First-principles data

crystal, symmetry, system, method, remark, maximum zone-center phonon frequency (no LO-TO splitting) [cm⁻¹]
Zn2AuCaSi, "I4mm, #107", -3.6% uniaxial deformation along [100], HISS, without LO-TO splitting, 339
Re4S4Te3Se, "R3m, #160", biaxially strained by +1% in the (0001) plane, r2SCAN, without LO-TO splitting, 456
Ba2AgSb, R3m, -, PET-OMat-S (machine-learned potential), without LO-TO splitting, 103
Ir3Cu, Pmmm, -, PBEsol, without LO-TO splitting, 231
LiAg5, "Pmmm, #47", -, MACE-MPA-0 (machine-learned potential), without LO-TO splitting, 285
Sc2O2S, "P-3m1, #164", -, PET-OMAD-S (machine-learned potential), without LO-TO splitting, 497
SnGe2STe2, "P3m1, #156", pressure: 4 GPa, PBEsol, without LO-TO splitting, 217
IrTeBr, P3m1, -, r²SCAN+D3(BJ), without LO-TO splitting, 229
FeEu2H6, "Fm-3m, #225", "(001) plane strained biaxially by +1%, remaining dimensions unchanged", MACE-MPA-0 (machine-learned potential), without LO-TO splitting, 1601
ZnMg3Si2O8, "P-3m1, #164", -, PBEsol, without LO-TO splitting, 960
CdBe2SSe2, "Cmc21, #36", -, PET-MAD-S 1.6 (machine-learned potential), without LO-TO splitting, 539
VOCl2Br, "C2/m, #12", -, r²SCAN+D3(BJ), without LO-TO splitting, 420
Sc2MgSe4, R3m, -, PBEsol, without LO-TO splitting, 318
Cu6AgPt, "P4/mmm, #123", -, PBEsol, without LO-TO splitting, 238
GaHg3La4, "R-3m, #166", -, PBEsol, without LO-TO splitting, 117
GaAgSc, "P-6m2, #187", -, PBEsol, without LO-TO splitting, 212